DFT results

When TaNb5C6 (No. 155) ((0001) plane strained biaxially by -1.5%) is calculated with r2SCAN, the DOS near EF (about ±0.4 eV) is 0.394 states/eV per atom, the strain energy is 10.65 meV/atom and the avg. in-plane stress (+ = tension) is -8.915 GPa.
We ran r2SCAN on VF3Cl (No. 221) and found that its calculated bandgap is 0.0 eV.
When MgZnHg2SeTe3 (Pm) is calculated with vdW-DF2 (remark: doubtful: it includes the strain energy of another functional's geometry), the E − E(Pmm2 ordering) is -2.946 meV/atom.
When SnGeO4 (No. 119) is calculated with r2SCAN, the atomic volume is 12 Å³/atom.
We ran HSE06 on NiAlPb (No. 216) and found that its atomic volume is 18 Å³/atom.
When CCl3F3Sn (C2/m) is calculated with BEEF-vdW (remark: doubtful), the direction-averaged hole mass mh (harmonic mean) is 4.124 m_e.
We ran HSE06 on Cu2HPSe4 (No. 1) and found that its calculated bandgap is 1.3 eV.
When Sc2FeAl4Ga2 (No. 139) is calculated with MS-PBEl, the DOS near EF (about ±0.2 eV) is 0.508 states/eV per atom.
When Hf3Pt5 (No. 55) is calculated with r2SCAN, the atomic volume is 17 Å³/atom.
When Kr (Fm-3m) is calculated with PBEsol+D3(BJ), the bulk modulus K is 2 GPa. Measurements on Kr (solid, Fm-3m) find a bulk modulus of 3.34 GPa (4 K, piston-cylinder compression).
When Ag9Li (No. 47) is calculated with PBEsol, the min. optical phonon freq. at Γ (imag. as negative) is 25.31 cm^-1.
We ran r2SCAN on In5GaSb6 (No. 156) (P = 6 GPa) and found that its cell length a is 4.410 angstrom, its c-axis lattice parameter is 21.92 angstrom, its calculated density is 6.180 g cm⁻³, its mean nearest-neighbour (NN) spacing is 2.699 angstrom, its shortest Ga nearest-neighbour distance is 2.594 angstrom and its longest Ga–neighbour distance in the first coordination sphere is 2.653 angstrom.
We ran r2SCAN on Cd2La3YO8 (No. 38) and found that its lowest photon energy hν with α ≥ 10 μm⁻¹ is 4.359 eV, its optical reflectance for 589 nm light is 14.19 %, its index of refraction at 589 nm is 2.209, its extinction coefficient κ (λ = 589 nm) is 0.000, its index of refraction at 193 nm is 2.316 and its extinction coefficient κ (λ = 193 nm) is 1.265.
We ran PBEsol on A15 Ta3Sn and found that its DOS near EF (about ±0.2 eV) is 1.157 states/eV per atom.
When Pb4SnSe2Te3 (Imm2) is calculated with PBEsol, the calculated direct band gap is 0.183 eV.
We ran PBEsol on Ti4FeZn (No. 123) and found that its min. optical phonon freq. at Γ (imag. as negative) is 112.8 cm^-1.